single platinum atom substituted into the iridium lattice 2.2 Å beneath the (111) face by rev-vdW-DF2 (remark: this method missed its lab check on pure metals) -> substitution energy (Pt taken from solid Pt, Ir returned to solid Ir) 0.28 eV, segregation energy (from the like site 4.4 Å deep, negative if this site is favored) 0.07 eV
Al-terminated RuAl(100) with one Ru atom 1.3 Å below the surface replaced by Cu by rev-vdW-DF2 (remark: this method missed its lab check on pure metals) -> substitution energy (Cu taken from solid Cu, Ru returned to solid Ru) 0.71 eV, segregation energy (from the like site 4.3 Å deep, negative if this site is favored) 0.53 eV
single magnesium atom substituted into the copper lattice 3.7 Å beneath the (110) face by rev-vdW-DF2 (remark: this method missed its lab check on pure metals) -> substitution energy (Mg taken from solid Mg, Cu returned to solid Cu) -0.08 eV
Al in place of one Nb atom 3.3 Å below the Si-terminated NbSi2(10-12) surface by RPBE on rescaled rev-vdW-DF2 geometries (remark: the same calculation in rev-vdW-DF2 missed its lab check on pure metals) -> substitution energy (Al taken from solid Al, Nb returned to solid Nb) 2.60 eV, segregation energy (from the like site 4.1 Å deep, negative if this site is favored) -0.41 eV
single As_Ru defect on a site 3.9 Å under the stepped (10-15) surface of Ru by RPBE on rescaled rev-vdW-DF2 geometries (remark: the same calculation in rev-vdW-DF2 missed its lab check on pure metals) -> substitution energy (As taken from gaseous AsH3 minus 3/2 H2, Ru returned to solid Ru) 0.45 eV
Ni/Si-terminated NiSi(111) with one Si atom 2.5 Å below the surface replaced by Ag, axes b < a < c by rev-vdW-DF2 (remark: this method missed its lab check on pure metals) -> substitution energy (Ag taken from solid Ag, Si returned to solid Si) 1.88 eV, segregation energy (from the like site 4.9 Å deep, negative if this site is favored) 0.01 eV
Cu in place of one Pt atom 2.3 Å below the Pt(111) surface by rev-vdW-DF2 (remark: this method missed its lab check on pure metals) -> substitution energy (Cu taken from solid Cu, Pt returned to solid Pt) -0.55 eV, segregation energy (from the like site 4.6 Å deep, negative if this site is favored) -0.07 eV
rhodium in place of an tungsten atom in amorphous W₅₀Si₂₀N₃₀, mean over sites by RPBE on r2SCAN geometries (remark: not checked against measurements; a learned potential made the glass) -> substitution energy (against bulk Rh and bulk W) 0.13 eV
Al/Co-terminated CoAl(110) with one Co atom 4.1 Å below the surface replaced by Ni by r2SCAN+rVV10 on rescaled rev-vdW-DF2 geometries (remark: the same calculation in rev-vdW-DF2 missed its lab check on pure metals; the slab may have a lower magnetic state) -> substitution energy (Ni taken from ferromagnetic solid Ni, Co returned to ferromagnetic solid Co) -0.12 eV
Si/Ti-terminated Ti₅Si₃(0001) with one Si atom 2.6 Å below the surface replaced by B by rev-vdW-DF2 (remark: this method missed its lab check on pure metals) -> substitution energy (B taken from gaseous BH3 minus 3/2 H2, Si returned to solid Si) 0.07 eV, segregation energy (from the like site 5.1 Å deep, negative if this site is favored) -0.03 eV
substitutional N on one Si site 1.9 Å below the Si-terminated TaSi₂(10-12) surface, N relaxes off the site by BEEF-vdW on rescaled rev-vdW-DF2 geometries (remark: the same calculation in rev-vdW-DF2 missed its lab check on pure metals) -> substitution energy (N taken from gaseous NH3 minus 3/2 H2, Si returned to solid Si) 2.26 eV, segregation energy (from the like site 4.2 Å deep, negative if this site is favored) -0.95 eV
Co/Si-terminated CoSi(100) with one Co atom 0.9 Å below the surface replaced by Ag, Ag relaxes off the site by rev-vdW-DF2 (remark: this method missed its lab check on pure metals; the clean slab may be magnetic) -> substitution energy (Ag taken from solid Ag, Co returned to ferromagnetic solid Co) 1.25 eV
substitutional Mg at a top-layer Si site of the Si-terminated tetragonal WSi₂(112) surface by rev-vdW-DF2 (remark: this method missed its lab check on pure metals) -> substitution energy (Mg taken from solid Mg, Si returned to solid Si) -0.46 eV, segregation energy (from the like site 4.4 Å deep, negative if this site is favored) -1.88 eV
single titanium atom substituted into the tungsten lattice 4.4 Å beneath the (110) face by RPBE on rescaled rev-vdW-DF2 geometries (remark: the same calculation in rev-vdW-DF2 missed its lab check on pure metals) -> substitution energy (Ti taken from solid Ti, W returned to solid W) -0.79 eV
single ruthenium atom substituted into the rhodium lattice 1.2 Å beneath the (110) face by BEEF-vdW on rescaled rev-vdW-DF2 geometries (remark: the same calculation in rev-vdW-DF2 missed its lab check on pure metals) -> substitution energy (Ru taken from solid Ru, Rh returned to solid Rh) 0.05 eV, segregation energy (from the like site 5.2 Å deep, negative if this site is favored) 0.01 eV
Au on Ta's site in amorphous Ta4N5, mean over sites by RPBE on r2SCAN geometries (remark: not checked against measurements; a learned potential made the glass) -> substitution energy (against bulk Au and bulk Ta) 2.68 eV
As in place of one N atom in the top plane of the N-terminated ε-TaN(10-11) surface, As relaxes off the site by RPBE on rescaled rev-vdW-DF2 geometries (remark: the same calculation in rev-vdW-DF2 missed its lab check on pure metals; metastable, as the impurity lies lower away from the site) -> substitution energy (As taken from gaseous AsH3 minus 3/2 H2, N returned to gaseous NH3 minus 3/2 H2) -0.47 eV, segregation energy (from the like site 4.8 Å deep, negative if this site is favored) -4.85 eV
W replacing one Rh atom at a depth of 0.5 Å in Si-terminated RhSi(011) (MnP structure), axes b < a < c by BEEF-vdW on rescaled rev-vdW-DF2 geometries (remark: the same calculation in rev-vdW-DF2 missed its lab check on pure metals) -> substitution energy (W taken from solid W, Rh returned to solid Rh) 2.85 eV, segregation energy (from the like site 3.3 Å deep, negative if this site is favored) 0.48 eV
Ga in place of one Si atom in the top plane of the Ru/Si-terminated CsCl-type RuSi(110) surface by RPBE on rescaled rev-vdW-DF2 geometries (remark: the same calculation in rev-vdW-DF2 missed its lab check on pure metals) -> substitution energy (Ga taken from gaseous GaH3 minus 3/2 H2, Si returned to solid Si) -1.23 eV, segregation energy (from the like site 4.2 Å deep, negative if this site is favored) -0.61 eV
In-doped Pd(100) (one substitutional In in the topmost layer) by r2SCAN+rVV10 on rescaled rev-vdW-DF2 geometries (remark: the same calculation in rev-vdW-DF2 missed its lab check on pure metals) -> substitution energy (In taken from gaseous InH3 minus 3/2 H2, Pd returned to solid Pd) -4.41 eV, segregation energy (from the like site 3.9 Å deep, negative if this site is favored) -0.22 eV
Ru on Ni's site in amorphous Ni50Zr50, mean over sites by PBEsol on r2SCAN geometries (remark: not checked against measurements; a learned potential made the glass; only 2 sites gave a value) -> substitution energy (against bulk Ru and bulk Ni) -0.03 eV
single tantalum atom substituted into the molybdenum lattice 3.0 Å beneath the (100) face by RPBE on rescaled rev-vdW-DF2 geometries (remark: the same calculation in rev-vdW-DF2 missed its lab check on pure metals) -> substitution energy (Ta taken from solid Ta, Mo returned to solid Mo) -0.51 eV, segregation energy (from the like site 4.6 Å deep, negative if this site is favored) -0.19 eV
Si-terminated IrSi(011) with one Ir atom 3.5 Å below the surface replaced by P, axes b < a < c by RPBE on rescaled rev-vdW-DF2 geometries (remark: the same calculation in rev-vdW-DF2 missed its lab check on pure metals; a whole plane shifted sideways, so it may depend on the slab's size) -> substitution energy (P taken from gaseous PH3 minus 3/2 H2, Ir returned to solid Ir) 2.00 eV
Al-doped Ta(110) (one substitutional Al in the topmost layer) by rev-vdW-DF2 (remark: this method missed its lab check on pure metals) -> substitution energy (Al taken from solid Al, Ta returned to solid Ta) -0.83 eV, segregation energy (from the like site 4.6 Å deep, negative if this site is favored) -0.51 eV
Ti in place of one Mo atom 5.0 Å below the Si-terminated tetragonal MoSi2(112) surface by rev-vdW-DF2 (remark: this method missed its lab check on pure metals) -> substitution energy (Ti taken from solid Ti, Mo returned to solid Mo) 0.35 eV
iridium in place of an tungsten atom in amorphous Ta₄₀W₃₅Si₂₅, mean over sites by PBEsol on r2SCAN geometries (remark: not checked against measurements; a learned potential made the glass; only 2 sites gave a value) -> substitution energy (against bulk Ir and bulk W) -1.17 eV
Si-terminated CoSi₂(111) with one Co atom 0.7 Å below the surface replaced by B by BEEF-vdW on rescaled rev-vdW-DF2 geometries (remark: the same calculation in rev-vdW-DF2 missed its lab check on pure metals; the thin clean slab is slightly more stable with its upper planes slid) -> substitution energy (B taken from gaseous BH3 minus 3/2 H2, Co returned to ferromagnetic solid Co) 0.42 eV, segregation energy (from the like site 3.8 Å deep, negative if this site is favored) -0.29 eV
W in place of one Si atom 5.4 Å below the Sc-terminated ScSi(010) surface, axes c < a < b by RPBE on rescaled rev-vdW-DF2 geometries (remark: the same calculation in rev-vdW-DF2 missed its lab check on pure metals; run without spin, though it may be magnetic) -> substitution energy (W taken from solid W, Si returned to solid Si) 3.62 eV
Al/Rh-terminated RhAl(110) with one Al atom 4.3 Å below the surface replaced by Pt by r2SCAN+rVV10 on rescaled rev-vdW-DF2 geometries (remark: the same calculation in rev-vdW-DF2 missed its lab check on pure metals) -> substitution energy (Pt taken from solid Pt, Al returned to solid Al) 3.02 eV
nitrogen substituted for one aluminum atom 2.7 Å beneath the aluminum-terminated (110) surface of gamma TiAl, indices of the four-atom cell, N relaxes off the site by RPBE on rescaled rev-vdW-DF2 geometries (remark: the same calculation in rev-vdW-DF2 missed its lab check on pure metals; metastable, as a structure with a displaced host atom lies lower) -> substitution energy (N taken from gaseous NH3 minus 3/2 H2, Al returned to solid Al) 1.06 eV, segregation energy (from the like site 5.5 Å deep, negative if this site is favored) -0.13 eV
Al/Ni-terminated NiAl(110) with one Ni atom 0.2 Å below the surface replaced by B by r2SCAN+rVV10 on rescaled rev-vdW-DF2 geometries (remark: the same calculation in rev-vdW-DF2 missed its lab check on pure metals) -> substitution energy (B taken from gaseous BH3 minus 3/2 H2, Ni returned to ferromagnetic solid Ni) 1.18 eV, segregation energy (from the like site 4.2 Å deep, negative if this site is favored) -0.63 eV
S in place of one Mo atom 0.6 Å below the Si-terminated Mo3Si(110) surface, S relaxes off the site by RPBE on rescaled rev-vdW-DF2 geometries (remark: the same calculation in rev-vdW-DF2 missed its lab check on pure metals; metastable, as the impurity lies lower away from the site) -> substitution energy (S taken from gaseous H2S minus H2, Mo returned to solid Mo) 1.38 eV, segregation energy (from the like site 4.1 Å deep, negative if this site is favored) -0.80 eV